PbV5Ge6 (C222, no. 21), lattice fixed to that of PbSi5Ge6
functional: r2SCAN meta-GGA
theoretical band gap Eg: 0.0 eV

chalcopyrite ZnSnAs2 (I-42d, no. 122)
functional: HSE06 hybrid DFT
lattice parameter a: 5.880 angstrom
lattice parameter c: 11.78 angstrom
ρ: 5.445 g/cm^3
average nearest-neighbor distance ⟨dNN⟩: 2.516 angstrom
distance from arsenic to the closest atom in its first coordination shell: 2.483 angstrom
distance from arsenic to the furthest atom in its first coordination sphere: 2.616 angstrom
measured: a = 5.851, c = 11.704 Å (chalcopyrite, 298 K), density 5.53 g/cm³ (chalcopyrite, pycnometric)

Hf4ZnGaN2 (P-6m2, no. 187), +1% [11-20] uniaxial strain
functional: r2SCAN meta-GGA
electronic density of states near the Fermi level (within about 0.2 eV): 0.291 states/eV per atom
total energy per atom referenced to zero strain: 1.180 meV/atom
uniaxial stress (+ tensile, − compressive): 2.522 GPa

ordered W0.5Mo2.5Al (P-4m2, no. 115)
functional: r2SCAN meta-GGA
formation energy per atom: -0.2 eV atom⁻¹